Calculated properties

Within PBEsol, the band of the symmetric N-C stretch of CH3 bonded to N (one mode per cell) at the reacting site after the step SiMe3(NMe2) → SiMe3* + NMe2* on bare Cu(110) (1.1 nm² cell) (remark: the product may have lower forms) is found to have an average bond length for the stretching mode of 1.457 Å. Ru diffusion along the coincidence interface of Mo(001) with TiN(001) (8:9 lattice match, 45° rotation, strains of -0.7% and -0.7% in TiN) was studied in PBEsol (remark: the same calculation in r2SCAN missed its lab check; an idealized interface), where its Ru–V pair migration energy along [010] (Mo sites) equals 2.62 eV, its Ru–V pair migration energy along [-100] (Mo sites) equals 2.62 eV, its E_m of the Ru interstitial/interstitialcy along [010] equals 2.12 eV and its E_m of the Ru interstitial/interstitialcy along [-100] equals 2.12 eV. the H_O defect, a single H in place of O, in a-SnO₂ (mean value over the sites) was studied in HISS + transition-state theory with r2SCAN prefactors (remark: a learned potential made the glass; not checked against measurements; in r2SCAN it would probably ionise first at some sites; leaves out hops that are too fast for the theory, which lowers the mean), where its log10 of the rate in Hz at 100 °C for the lowest-barrier hop that takes H off a metal and into a hydroxyl, charge +1 equals -0.5, its log10 of the rate in Hz at 250 °C for the lowest-barrier hop that takes H off a metal and into a hydroxyl, charge +1 equals 3.5 and its log10 of the rate in Hz at 400 °C for the lowest-barrier hop that takes H off a metal and into a hydroxyl, charge +1 equals 5.7. Copper replacing silicon (Cu_{Si}) in 3C-CSi (3C polytype, charge -1, spin 1, about C3v symmetry, nucleus: C with 4 Si at 1.87 to 1.90 Å, 4.8 Å from the atom with the most spin, mean of 3 alike) was studied in HSE06, where its isotropic ¹³C hyperfine coupling constant equals 2.71 MHz, its b(¹³C) (where A∥ = a + 2b) equals 0.99 MHz, its Voronoi spin population of the atom equals 0.016 electrons, its N_s↑ − N_s↓ in the atom's PAW sphere equals 0.001 electrons and its p contribution to the site's PAW-sphere spin magnetisation equals 0.009 electrons. Within r2SCAN+rVV10, a loss peak (mostly the O-H stretch of weakly hydrogen-bonded OH bonded to Si; the lower in wavenumber of 2 such) in the infrared difference spectrum (after less before, reacting groups only, field normal to the surface, 20 cm-1 line width) of the step O-H* + Hf(MeCp)2Me(OMe) → O-Hf(MeCp)2(OMe)* + CH4 on hydroxylated (101) face of α-cristobalite SiO₂ with 4.9 OH nm⁻² present as single silanols (cell area 1.6 nm²) (remark: such values missed their lab check in r2SCAN+rVV10; the product may have lower forms) is found to have a harmonic frequency of 3697 cm^-1. An O atom (neighbours Ga at 1.77 Å (which has 4 O), Ga at 1.78 Å (4 O); 2.34 Å from the defect) at interstitial H (charge -1; as H on metal; nearest metals In at 1.7 Å, Ga at 2.3 Å, Ga at 2.7 Å, Ga at 2.9 Å and Ga at 3.0 Å) in amorphous ternary oxide containing indium and gallium in a mole ratio of 1 to 5 was studied in HSE06 on r2SCAN geometries (remark: such values missed their lab check; a learned potential made the glass; usually not the lowest form at this charge; includes a lasting rearrangement of the glass; the sign means little, as η is near 1), where its C_Q(¹⁷O) equals 4.95 MHz and its quadrupolar asymmetry equals 0.96. An H atom (of a hydroxyl; nearest O at 1.015 and 1.60 Å; its O has Ga at 1.88 Å (which has 4 O), Ga at 1.88 Å (5 O)) at interstitial H (charge -1; as a hydroxyl; nearest metals Ga at 2.4 Å, Ga at 2.4 Å, Ga at 2.5 Å, Ga at 3.0 Å and Ga at 3.2 Å) in amorphous Ga₂O₃ was studied in LAK on r2SCAN geometries (remark: such values missed their lab check, which had only other elements; a learned potential made the glass; metals trap two of the electrons), where its nuclear quadrupole coupling constant C_Q of ²H equals 0.157 MHz and its quadrupolar asymmetry equals 0.18. Within r2SCAN+rVV10, the band of the wag of NH2 bonded to Hf (2 modes per cell) at the reacting site before the step N-H* + N-Hf(NH2)3* → (N)2Hf(NH2)2* + NH3 (earlier: HfCl4 binds at N-H and loses Cl as HCl, then NH3 replaces the grafted group's Cl with NH2, releasing HCl (three times)) on β-Si₃N₄(0001) with 6.0 NH₂/nm² and 6.0 NH/nm² (cell area 1.5 nm²) (remark: not checked against measurements; less sure, as it couples to atoms that were held) is found to have an integrated IR absorption intensity per cell, polarised along the surface normal of 16 km/mol.